platinum (space group #225), kink in the close-packed A ledge with a square microfacet on the (111) surface plane, unreconstructed, from the vicinal (15 13 23) surface with kinks 12.5 Å apart and terraces 9.1 Å wide / PBEsol (remark: the same calculation in r2SCAN+rVV10 missed its lab check) / average thermal kink spacing estimated at 25 °C for non-interacting kinks 200 nm / average thermal kink spacing estimated at 200 °C for non-interacting kinks 14 nm / average thermal kink spacing estimated at 400 °C for non-interacting kinks 3.8 nm
copper (space group #225), kink in the [011]-directed step bounding the (100) terrace, unreconstructed, from the vicinal (29 -5 3) surface with kinks 10.1 Å apart and terraces 9.1 Å wide / RPBE on rescaled PBEsol geometries (remark: the same calculation in r2SCAN+rVV10 missed its lab check; not converged with the slab's thickness or the k-mesh) / average thermal kink spacing estimated at 25 °C for non-interacting kinks 9.2 nm / average thermal kink spacing estimated at 200 °C for non-interacting kinks 2.1 nm